First-principles data

r2SCAN+rVV10 predicts that Ni_5 on the α-cristobalite SiO2(101) surface, surface F concentration 4.9 nm⁻² (most favorable adsorption geometry found, cluster unreacted with the surface) (remark: this method missed its lab check) has an E/atom above the bulk metal of 2.35 eV and a cluster binding energy per atom with respect to atoms in vacuum (> 0 if bound) of 2.50 eV.
GGA-PBEsol gives a 4-atom Mg cluster on bare TiN(111), ending in Ti (lowest form found, unreacted with the surface) (remark: the same calculation in r2SCAN+rVV10 missed its lab check; the slab's magnetism may be an artefact) an E/atom above the bulk metal of -0.49 eV, a cluster binding energy per atom with respect to atoms in vacuum (> 0 if bound) of 2.21 eV and an energy to split into supported clusters of 2 and 2 atoms of 0.30 eV.
GGA-PBEsol predicts that Ru_4 on fully CH3-terminated Si(111) (one CH3 on each top Si atom) (most favorable adsorption geometry found, cluster unreacted with the surface) (remark: the same calculation in r2SCAN+rVV10 missed its lab check) has an E/atom above the bulk metal of 3.89 eV and a cluster binding energy per atom with respect to atoms in vacuum (> 0 if bound) of 3.88 eV.